First-principles data

ordered Sc0.5In0.25Al0.25N in P2/m, #10, titanium at the scandium position (site 1 of 2), at a (001) biaxial strain of -0.5% (ordered structure's axes), site fraction 1/8 by LDA -> length of lattice vector a 5.281 Å, b lattice parameter 3.118 Å, cell length c 5.389 Å, mean distance between the dopant and its 6 nearest neighbours 2.091 Å, relative variation of the volume per atom -0.566 %
NbWMo2S8 in Pmm2, #25 by PET-MAD-S 1.6 (machine-learned potential) (remark: doubtful: it includes the strain energy of another functional's geometry) -> mixing enthalpy with respect to Pmmn WMoS4 and Pmmn NbMoS4 2.389 meV per atom
face-centered cubic platinum by LDA (VWN) -> density of states N(E) averaged over approximately EF ± 0.4 eV 1.487 states/eV per atom, isotropically averaged Drude plasma energy 8.934 eV, direction-averaged ρλ 3.433 10⁻¹⁶ Ω m² [measured: plasma energy 5.15 eV (fcc, optical)]
IrSn2 in Fm-3m, #225, antimony at the tin position, 6.25% Sb doping by PBEsol -> length of lattice vector a 6.341 Å, mean distance between the dopant and its 4 nearest neighbours 2.726 Å, relative variation of the volume per atom 0.154 %
YScNb2Se12, two-dimensional structure by PBEsol -> mean NN distance 2.563 Å, out-of-plane distance between the outermost atoms 6.641 Å, length of lattice vector a 7.097 Å, b lattice parameter 10.48 Å, mean separation ⟨d⟩ between yttrium and its 8 closest neighbors 2.856 Å, mean separation ⟨d⟩ between scandium and its 8 closest neighbors 2.763 Å
ordered SnPb3Se2.5TeS0.5 in Pm, #6 by PBEsol -> mixing enthalpy with respect to Pm Sn2Pb6Se5Te3 and Pm Sn2Pb6Se5S3 13.97 meV per atom
HfZr3 in P63/mmc, (0001) surface, 7.6 Å film by PBEsol -> surface energy γ 1.80 J m⁻²
ordered Mg0.75Zn0.25O in Pm-3m, #221 by PBE (remark: doubtful: it includes the strain energy of another functional's geometry) -> mixing enthalpy with respect to Fm-3m ZnO and Fm-3m MgO -5.136 meV per atom
TaTiRu2 in Pmma, #51, (100) surface, 8.8-Å-thick slab by MACE-MPA-0 (machine-learned potential) -> surface energy γ 2.00 J m⁻²
ScAuGe in P6_3mc, #186, (11-20) surface, 4.3-Å-thick slab by PBEsol (remark: doubtful: the cells may differ in a second way, such as a distortion that only some of them made, so their differences needn't come from the stated change) -> surface energy γ 1.39 J m⁻²
Ag2CuSn in Pmn2_1, #31 by r2SCAN -> density of states N(E) averaged over approximately EF ± 0.2 eV 0.260 states/eV per atom
ordered W0.25Mo0.75Se2 in P-6m2, #187, neutral vacant molybdenum site (site 1 of 2), 36-atom simulation cell, with respect to the elemental phases by LDA (remark: doubtful: it includes the strain energy of another functional's geometry) -> formation energy E_f 5.34 eV
ScCu2N2Cl in P-6m2, #187, (11-20) surface, 6.3-Å-thick slab by r2SCAN -> density of states N(E) averaged over approximately EF ± 0.2 eV 0.736 states/eV per atom
Y2HfB6 in R-3m by PET-OMAD-S (machine-learned potential) -> vt (polycrystal) 4.924 km/s, Debye temperature derived from elastic moduli 722.1 K
AlGa5As6 in Cm, #8, (010) surface, 18.3-Å-thick slab by r2SCAN -> ionization potential 5.27 eV
BiSb3SeTe5, sheet by r2SCAN+D4 -> ionization potential 5.06 eV